Formula	Symmetry	Functional	Debye temperature from elastic wave velocities [K]
Pd2AuAl	P4/mmm	SG4	287.8
CdN2Ta	P4/mmm, no. 123	PBEsol	431.8
LiScTe2	R-3m, no. 166	PBEsol	247.7
AgS2Sc	P-4m2, no. 115	PBEsol	180.2